First-principles data

[r²SCAN+rVV10] a free-standing (101) film of 6 cation layers cut from tetragonal (P42/nmc) ZrO2, indexed on a 3.6 × 3.6 × 5.2 Å cell, bare, doped with 1 Ta for Zr and 1 N for O per 45 Å² cell, dopants in the middle layers (remark: not checked against measurements): shortest distance from Ta to N = 1.90 Å, mean change in the bond vectors far from the dopants = 0.05 Å